DFT results

* ScTeSe in Cmcm, no. 63, (010)-oriented surface, d$_{slab}$ = 7.2 Å: HSE06 E$_{vac}$ − E$_F$ 6.3 eV